First-principles data

HfN [P63/mmc], Cl substituting for N, 1 in 16 by r2SCAN+SOC -> density of states within about 0.4 eV of the Fermi level 0.220 states/eV per atom
ilmenite-type ZnSiO₃ [R3̄], arsenic substitutional on silicon, substituted fraction x = 1/8 by DFT-HSE06 -> computed widest gap near the Fermi level 2.978 eV, computed gap between filled and empty levels 1.141 eV, net spin moment of the cell 1 μB, largest spin moment on one atom 0.257 μB
aluminum oxide Al₂O₃ [P6₃/mmc], neutral aluminum-site vacancy (5-fold site), Al-rich limit, 40-atom supercell by vdW-DF-C09 (remark: doubtful: it includes the strain energy of another functional's geometry) -> formation energy 11.6 eV
cubic antiperovskite Ca3GeO [Pm-3m], Zr substituting for Ca, 1 in 21 by DFT-r2SCAN -> net spin moment of the cell 1.926 μB, largest spin moment on one atom 0.815 μB
thallium iron sulfide Tl₂Fe₃S₄ [Ibam] by DFT-r2SCAN -> density of states within about 0.4 eV of the Fermi level 0.704 states/eV per atom
SnPt₂S₂Se₄ [C2/m] by r2SCAN+D3(BJ) -> volume 22 Å³/atom
ZrFeCo4 [F-43m], Pt substituting for Fe, 1 in 4 by MS-PBEl -> density of states within about 0.4 eV of the Fermi level 0.881 states/eV per atom, spin polarisation near the Fermi level -55.80 %, net spin moment of the cell 30.88 μB, largest spin moment on one atom 3.048 μB
BaPdZn2 [Cmcm], (001) surface, 7.6 Å film by DFT-HSE06 -> work function 3.4 eV
Mg3Y3PtPd2 [P-62m], (10-10) surface, 19.0 Å film by r2SCAN+SOC -> work function 3.1 eV
ordered AlP₀.₅As₀.₅ [R3̄m] by HSE12s -> density of states within about 0.4 eV of the Fermi level 0.253 states/eV per atom
nickel indium phosphide Ni₅InP [P4/mmm], silver substitutional on nickel (12-fold site), substituted fraction x = 1/20 by DFT-r2SCAN -> substitution energy 0.9 eV
ordered BaSe₀.₅Te₀.₅ [R3̄m], (112̄0) face, thickness t = 4.8 Å by DFT-HSE06 -> ionization potential 4.8 eV